Computed values

1. ordered Ga0.5Al0.5P0.5Sb0.5 (#6): PBEsol energy relative to the Pmm2 order -0.781 meV/atom
2. Sn3GeO8 (Cmmm): PBEsol (remark: doubtful: it includes the strain energy of another functional's geometry) energy relative to the Pmm2 order -12.64 meV/atom
3. ordered In0.5Ga0.5As0.5Sb0.5 (#6): PET-OMat-S (machine-learned potential) energy relative to the Pmm2 order 3.057 meV/atom
4. ordered Ba0.5Sr0.5TiO3 (#107): MACE-MPA-0 (machine-learned potential) energy relative to the Pmm2 order 6.693 meV/atom